Computed values

DFT-r2SCAN run on GeHfRh in P-62m finished: mass per unit volume = 12.05 g/cc, energy above the convex hull of competing phases = 9 meV atom⁻¹, E_coh = 6.18 eV/atom, DOS at EF = 0.57 per eV per atom
DFT-r2SCAN run on KNbO6W in Ima2 finished: mass per unit volume = 4.81 g/cc, energy above the convex hull of competing phases = -6 meV atom⁻¹, E_coh = 6.19 eV/atom
r2SCAN+rVV10 run on Li2Mn3I8 in R-3m finished: mass per unit volume = 4.84 g/cc, E_coh = 2.92 eV/atom
DFT-r2SCAN run on Dy2PbN in P63/mmc finished: mass per unit volume = 10.77 g/cc, energy above the convex hull of competing phases = 43 meV atom⁻¹, DOS at EF = 0.27 per eV per atom
r2SCAN+U run on MnSn(BO3)2 in R-3 finished: mass per unit volume = 4.77 g/cc, energy above the convex hull of competing phases = -22 meV atom⁻¹ [expt.: density 4.78 g/cm³ (tusionite, dolomite type, calculated from cell, X-ray)]
DFT-r2SCAN run on ilmenite-type CoO3Ti finished: mass per unit volume = 5.04 g/cc, energy above the convex hull of competing phases = 8 meV atom⁻¹, E_coh = 6.05 eV/atom [expt.: density 4.986 g/cm³ (X-ray)]
DFT-PBEsol run on Ca2Ni3Rh in R-3m finished: mass per unit volume = 6.50 g/cc, energy above the convex hull of competing phases = -8 meV atom⁻¹, DOS at EF = 0.58 per eV per atom
DFT-r2SCAN run on SrTbF5 in P21/c finished: mass per unit volume = 5.76 g/cc, energy above the convex hull of competing phases = 76 meV atom⁻¹
DFT-r2SCAN run on Au2MgScSi2 in P-6m2 finished: mass per unit volume = 8.22 g/cc, energy above the convex hull of competing phases = -7 meV atom⁻¹, E_coh = 4.27 eV/atom, DOS at EF = 0.30 per eV per atom
DFT-r2SCAN run on Cd31MnSe32 in P-1 finished: mass per unit volume = 6.85 g/cc, energy above the convex hull of competing phases = 103 meV atom⁻¹, E_coh = 2.50 eV/atom
r2SCAN+rVV10 run on AlCaMgNaO12Si4 in C2 finished: mass per unit volume = 3.34 g/cc, energy above the convex hull of competing phases = 2 meV atom⁻¹, E_coh = 6.27 eV/atom
DFT-r2SCAN run on InS3Y in Pnma finished: mass per unit volume = 4.51 g/cc, energy above the convex hull of competing phases = 54 meV atom⁻¹, E_coh = 4.60 eV/atom
DFT-r2SCAN run on TbCu2In in Fm-3m finished: mass per unit volume = 9.29 g/cc, energy above the convex hull of competing phases = 29 meV atom⁻¹, DOS at EF = 0.32 per eV per atom
DFT-r2SCAN run on In3S6Sc in I41/amd finished: mass per unit volume = 4.07 g/cc, energy above the convex hull of competing phases = 24 meV atom⁻¹, E_coh = 4.00 eV/atom
DFT-r2SCAN run on Ga3ZnZr4 in Pmm2 finished: mass per unit volume = 6.91 g/cc, energy above the convex hull of competing phases = 28 meV atom⁻¹, E_coh = 4.69 eV/atom, DOS at EF = 0.64 per eV per atom
r2SCAN+rVV10 run on Y3ScO6 in Ia-3 finished: mass per unit volume = 4.82 g/cc, energy above the convex hull of competing phases = 29 meV atom⁻¹, E_coh = 7.33 eV/atom
DFT-r2SCAN run on HfN2Ta in P4/mmm finished: mass per unit volume = 14.52 g/cc, energy above the convex hull of competing phases = 221 meV atom⁻¹, E_coh = 7.39 eV/atom, DOS at EF = 0.38 per eV per atom
r2SCAN+rVV10 run on In2Te5(II) finished: mass per unit volume = 5.89 g/cc, energy above the convex hull of competing phases = -6 meV atom⁻¹, E_coh = 2.85 eV/atom
DFT-r2SCAN run on CoP3Si3 in P21 finished: mass per unit volume = 3.65 g/cc, energy above the convex hull of competing phases = -6 meV atom⁻¹, E_coh = 4.45 eV/atom
DFT-r2SCAN run on CoPaZr in Fddd finished: mass per unit volume = 11.12 g/cc, energy above the convex hull of competing phases = 47 meV atom⁻¹, E_coh = 5.78 eV/atom, DOS at EF = 1.24 per eV per atom
DFT-r2SCAN run on N3Y2Zr2 in R-3m finished: mass per unit volume = 6.21 g/cc, energy above the convex hull of competing phases = 107 meV atom⁻¹, E_coh = 6.46 eV/atom, DOS at EF = 0.55 per eV per atom
r2SCAN+rVV10 run on Al2O6Sr3 in P21/c finished: mass per unit volume = 3.79 g/cc, energy above the convex hull of competing phases = 169 meV atom⁻¹, E_coh = 5.86 eV/atom
DFT-r2SCAN run on spinel Ni3O4 finished: mass per unit volume = 5.98 g/cc, energy above the convex hull of competing phases = -19 meV atom⁻¹, E_coh = 4.74 eV/atom, DOS at EF = 0.45 per eV per atom
DFT-r2SCAN run on MgPd5Te in P4/mmm finished: mass per unit volume = 9.56 g/cc, energy above the convex hull of competing phases = -46 meV atom⁻¹, E_coh = 3.96 eV/atom, DOS at EF = 0.31 per eV per atom